Calculated properties

Crystal	Space group	System	Functional	Result
SiSn	P-6m2	+1.6% biaxial strain in the (0001) plane	SOGGA11	E_strained − E_unstrained 5.278 meV/atom; ⟨σ_∥⟩ (tension positive) 2.028 GPa
barium metatantalate (BaTa2O6)	P-31m, #162	biaxially strained by +3% in the (11-20) plane	SevenNet-l3i5 (machine-learned potential)	E_strained − E_unstrained 11.76 meV/atom; ⟨σ_∥⟩ (tension positive) 3.783 GPa
Cd4Zn3S5Te2	R3m, #160	biaxially strained by +1% in the (0001) plane	GGA-PBEsol	E_strained − E_unstrained 1.415 meV/atom; ⟨σ_∥⟩ (tension positive) 0.907 GPa
Na2Ga2OSe3	C2	+1% uniaxial strain along [010]	r²SCAN	E_strained − E_unstrained 0.302 meV/atom; tension-positive uniaxial stress 0.435 GPa
H2HgNCl	Pmma	+1% uniaxial strain along [010]	SCAN+rVV10	E_strained − E_unstrained 0.276 meV/atom; tension-positive uniaxial stress 0.229 GPa
MgMoN2	P63/mmc, #194	biaxially strained by -3% in the (10-10) plane	rSCAN	E_strained − E_unstrained 35.21 meV/atom; ⟨σ_∥⟩ (tension positive) -20.50 GPa
SrSb2SnO6	R3	+3% uniaxial strain along [0001]	GGA-PBEsol	E_strained − E_unstrained 0.959 meV/atom; tension-positive uniaxial stress 0.620 GPa
Ba2Cu3AgO4	C2/m	-2% uniaxial strain along [010]	r²SCAN	E_strained − E_unstrained 1.810 meV/atom; tension-positive uniaxial stress -1.734 GPa